Computed values

TaNbRu₄Ir₂ [I4/mmm] was studied in DFT (r2SCAN), where its density of states within about 0.2 eV of the Fermi level equals 0.902 states/eV per atom.
Within mBEEF, Ti₃C [R3̄c] is found to have a density of states within about 0.2 eV of the Fermi level of 0.745 states/eV per atom.